Crystal, System, Theory, Distance from Mg to O (the nearest O) [Å], Stretching force constant between Mg and O (the nearest O) [eV/Å²], Distance from Mg to O (the 2nd nearest O) [Å], Stretching force constant between Mg and O (the 2nd nearest O) [eV/Å²], Distance from Mg to O (the 3rd nearest O) [Å], Stretching force constant between Mg and O (the 3rd nearest O) [eV/Å²]
baddeleyite-type HfO2, "interstitial magnesium (Mg_i), charge +2", DFT-r2SCAN, 1.89, 9.6, 1.92, 8.3, 1.99, 4.7